Simulation summary

When PtNi2V (I4/mmm, tetragonal) is calculated with r2SCAN, the ε′(633 nm) is -3.0 and the ε2 at 633 nm is 48.
When Zn2Ti3Sc2 (R3m, rhombohedral) is calculated with r2SCAN, the ε′(633 nm) is 1.3 and the ε2 at 633 nm is 21.
We ran r2SCAN on Ag2AuSnS4 (I-42m) and found that its ε′(633 nm) is 6.3 and its ε2 at 633 nm is 4.0.
We ran r2SCAN on GaCuSrGe2 (I-4m2, tetragonal) and found that its ε′(633 nm) is 8.6 and its ε2 at 633 nm is 22.
When ScPdAl2 (Cmcm) is calculated with r2SCAN, the ε′(633 nm) is -3.0 and the ε2 at 633 nm is 18.
We ran r2SCAN on Sc2Pd4Al3 (Cmce) and found that its ε′(633 nm) is -4.3 and its ε2 at 633 nm is 15.
We ran r2SCAN on Pd5Al6 (Immm) and found that its ε′(633 nm) is -10 and its ε2 at 633 nm is 6.4.
We ran r2SCAN on ZnAgPtMg (F-43m, cubic) and found that its ε′(633 nm) is -15 and its ε2 at 633 nm is 3.7.
We ran r2SCAN on GdS (Fm-3m) and found that its ε′(633 nm) is -9.6 and its ε2 at 633 nm is 5.3.
We ran r2SCAN on Ca2AgIn (Pmma) and found that its ε′(633 nm) is -6.5 and its ε2 at 633 nm is 7.6.
We ran r2SCAN on W3Ta (Cmcm, orthorhombic) and found that its ε′(633 nm) is -4.5 and its ε2 at 633 nm is 22.
When ZnAu2Rh (P4/mmm, tetragonal) is calculated with r2SCAN, the ε′(633 nm) is -1.1 and the ε2 at 633 nm is 17.
We ran r2SCAN on Rh2CaGeSi (I4mm, tetragonal) and found that its ε′(633 nm) is 0.32 and its ε2 at 633 nm is 17.
When PdTaSe5 (Cmcm, orthorhombic) is calculated with r²SCAN+rVV10, the ε′(633 nm) is 2.4 and the ε2 at 633 nm is 12.
When Pd2La2Si3 (Cmcm, orthorhombic) is calculated with r2SCAN, the ε′(633 nm) is 6.1 and the ε2 at 633 nm is 18.
We ran r2SCAN on Pt3CaGe (P4mm, tetragonal) and found that its ε′(633 nm) is -9.9 and its ε2 at 633 nm is 25.
We ran r²SCAN+rVV10 on BiSn2 (Fmmm, orthorhombic) and found that its ε′(633 nm) is -35 and its ε2 at 633 nm is 18.
We ran r2SCAN on MoZr2B6 (P6/mmm, hexagonal) and found that its ε′(633 nm) is -1.2 and its ε2 at 633 nm is 14.
We ran r2SCAN on Al2Ru3La5 (I2_13, cubic) and found that its ε′(633 nm) is 6.9 and its ε2 at 633 nm is 27.
We ran r2SCAN on ScGe3 (Cmcm, orthorhombic) and found that its ε′(633 nm) is -10 and its ε2 at 633 nm is 28.
We ran r2SCAN on RhFeTi6 (I4/mmm, tetragonal) and found that its ε′(633 nm) is 1.3 and its ε2 at 633 nm is 27.
When HfNi2As (P63/mmc) is calculated with r2SCAN, the ε′(633 nm) is 9.9 and the ε2 at 633 nm is 17.
When Bi2Pd2Te (Cmc2_1, orthorhombic) is calculated with r2SCAN, the ε′(633 nm) is -9.7 and the ε2 at 633 nm is 26.
When AuNb4C2As (P-6m2, hexagonal) is calculated with r2SCAN, the ε′(633 nm) is -2.2 and the ε2 at 633 nm is 20.